iridium ruthenium oxide IrRuO₃ [Pm3̄m]; r²SCAN; average distance from each atom to its closest neighbor: 2.102 Å; lattice constant a: 3.882 Å; ⟨d⟩ from the Ir site to its 12 NNs: 2.745 Å
gallium gold oxide Ga₃AuO₆ [P1̄], in the Sc₃AuO₆ lattice; PBEsol; average distance from each atom to its closest neighbor: 1.967 Å; avg. 1NN shell distance (Ga site): 2.175 Å
ordered PdCoSi₀.₇₅Ge₀.₂₅ [I4mm], in the Pd₄Pt₄Si₃Ge lattice; PBEsol; average distance from each atom to its closest neighbor: 2.406 Å; ⟨d⟩ from the Co site to its 12 NNs: 2.681 Å
intermetallic Zr₂Ag [Cmmm], in the Ti₂Ag lattice; PBEsol; average distance from each atom to its closest neighbor: 2.778 Å; ⟨d⟩ from the Zr site to its 12 NNs: 2.862 Å
indium aluminum arsenide In₂AlAs₃ [I4/mmm], in the In₂GaAs₃ lattice; r²SCAN; average distance from each atom to its closest neighbor: 2.715 Å; ⟨d⟩ from the Al site to its 6 NNs: 2.741 Å
PdNiInSn [P4mm], -3.6% uniaxial strain along [001], other dimensions held; r²SCAN; average distance from each atom to its closest neighbor: 2.566 Å; minimum first-shell coordination distance d_min of Pd: 2.544 Å; maximum first-shell bond length around palladium: 3.027 Å
ZrV3Co4Ge4 [Pm], on the lattice of V3WCo4Ge4; r²SCAN; average distance from each atom to its closest neighbor: 2.360 Å; ⟨d⟩ from the Zr site to its 15 NNs: 2.852 Å
orthorhombic WO₃ [Pbcn], +3.6% [001] uniaxial strain, lateral dimensions fixed; HSE06; average distance from each atom to its closest neighbor: 1.775 Å; minimum first-shell coordination distance d_min of W: 1.755 Å; maximum first-shell bond length around tungsten: 2.181 Å
Pb2GeO4 [I4/mmm], on the lattice of Ca2GeO4; HSE06; average distance from each atom to its closest neighbor: 1.968 Å; ⟨d⟩ from the Pb site to its 9 NNs: 2.565 Å
silver iridium bromide Ag₂IrBr₆ [Fm3̄m], in the K₂IrBr₆ lattice; r²SCAN; average distance from each atom to its closest neighbor: 2.730 Å; ⟨d⟩ from the Ag site to its 12 NNs: 3.642 Å
SbNO [I2₁2₁2₁], -4.5% [001] uniaxial strain, lateral dimensions fixed; HSE06; average distance from each atom to its closest neighbor: 1.919 Å; minimum first-shell coordination distance d_min of N: 1.917 Å; maximum first-shell bond length around nitrogen: 1.917 Å
Al₂GeO₂ [I4/mmm], in the Sc₂GeO₂ lattice; r²SCAN; average distance from each atom to its closest neighbor: 2.246 Å; ⟨d⟩ from the Al site to its 4 NNs: 1.946 Å